First-principles data

At the r²SCAN+rVV10 level, Mg12SbTe10I [P-42m] shows a bulk modulus of 37 GPa.
According to r²SCAN+rVV10, NbO(AsO4) [P4/n] has a bulk modulus of 67 GPa.
According to r²SCAN, RbBa2Sr2Ca2H5S4 [I4/mmm] has a volume of 23 Å³/atom.
According to r²SCAN, helium in an interstitial position (He_i) in Si5O4N4 [Pca2_1] has a binding energy of one added He atom of -0.29 eV, a volume that one added He atom takes up of 2.3 Å³ and a change of the cell's net moment with one He atom added of 0.00 μB.
At the r²SCAN+rVV10 level, Rh5Bi8 [C2/m] shows a density of 11.91 g/cm³, an energy above competing phases of 42 meV/atom, a cohesive energy of 3.99 eV/atom and a states at Fermi level of 0.49 per eV per atom.
At the r²SCAN+rVV10 level, RuInGa2 [P42/mnm] shows a net moment of 0.0 μB/atom.
At the r²SCAN level, KCuHfSe3 [P21/m] shows a bulk modulus of 36 GPa.
According to r²SCAN+rVV10, Na2BaTh2N4 [R-3m] has an energy of formation of -1.2 eV/atom.
At the r²SCAN level, Mg6Ge9N16 [P1] shows a density of 4.58 g/cm³, an energy above competing phases of 47 meV/atom and a cohesive energy of 4.47 eV/atom.
At the HSE level, Ba2PbO2(SO4) [Cmc2_1] shows a calculated band gap of 3.9 eV.
According to r²SCAN+rVV10, KSrSc2Zn8 [P6/mmm] has a density of 4.80 g/cm³, an energy above competing phases of 58 meV/atom, a cohesive energy of 2.32 eV/atom and a states at Fermi level of 0.53 per eV per atom.
According to r²SCAN, a dilute O dopant in Ta3Nb4C7 [P6_3/m] has a heat of solution of O on C's site of -2.80 eV, a heat of solution of O on C's site at saturation of 0.94 eV and a change of volume by one atom of O on C's site of 0.6 Å³.